Calculated properties

In5Ni6Mg(100) (C2/m), film 6.5 angstroms in thickness; r²SCAN+rVV10; work function 4.62 eV
HfLaSbO6(11-20) (P312), film 10.8 angstroms in thickness; HSEsol; computed minimum direct energy gap 4.444 eV
Ga4NP2As(11-20) (P3m1), film 7.4 angstroms in thickness; PET-OMat-S (machine-learned potential); specific surface energy 0.31 J/m^2
Ti2ZrN3 (C2/m); DFT-PBEsol; cell volume per atom 10.2 A^3/atom
TaMo6 (R-3m), (10-11) surface, 7.6 Å film; DFT-PBEsol; DOS near EF (about ±0.2 eV) 0.937 states/eV per atom
GeTiTe3 (R-3); rVV10; heat of formation -0.34 eV per atom
AlTl2NaF6 (Fm-3m), neutral Al vacancy, relative to the pure elements, supercell of 40 atoms; DFT-PBEsol; formation enthalpy 12.20 eV
V5Ge (Cmmm), (100) surface, 8.2 Å film; BLYP; work function 3.94 eV
La2PtPdP2 (P-6m2), As substituting for P (next to 3 Pd), 1 in 8; PET-OMat-S (machine-learned potential); substitution energy E_sub 0.24 eV
MoLi3O3F3 (R3); CHGNet 0.3.0 (machine-learned potential); shear modulus (VRH average) 20.37 GPa; Hill Young's modulus EH 53.47 GPa; elastic tensor component C11 85.34 GPa; elastic tensor component C12 34.77 GPa; elastic tensor component C13 25.95 GPa; elastic tensor component C33 84.29 GPa
ZnCaOS(11-20) (P63mc), film 7.5 angstroms in thickness; SevenNet-l3i5 (machine-learned potential); specific surface energy 0.70 J/m^2
Sn3In3Y10 (P-62m), neutral In vacancy, calculated in a cell of 32 atoms; MS1; DOS near EF (about ±0.4 eV) 0.776 states/eV per atom
In3Hg2Li3Se3S5 (P1); DFT-PBEsol; polycrystalline longitudinal elastic wave velocity vl 3.496 km s⁻¹; polycrystalline transverse sound velocity 1.731 km s⁻¹; Debye temperature (elastic) 199.7 K
Al2CoTi, (11-20)-cut slab, slab thickness of about 8 Å, indexed in the ordered cell, Al atoms nearest the surface replaced with Ge; DFT-r2SCAN (remark: doubtful: the run may have ended in a false, metastable or unconverged electronic or spin state); DOS near EF (about ±0.2 eV) 0.665 states/eV per atom; spin polarization P close to the Fermi level -4.86 %; maximum atom-resolved spin moment 1.723 μ_B
CaGe2, (11-20)-cut slab, t ≈ 10 Å, outermost Ca atoms replaced with Ba; DFT-PBEsol; average distance from each atom to its closest neighbor 2.667 angstrom; thickness excluding van der Waals radii 9.225 angstrom; distance from a substituent to the closest unsubstituted atom of the slab 3.141 angstrom
AgAuZr2 (I4/mmm); DFT-HSE06 (remark: doubtful: it includes the strain energy of another functional's geometry); heat of formation -0.21 eV per atom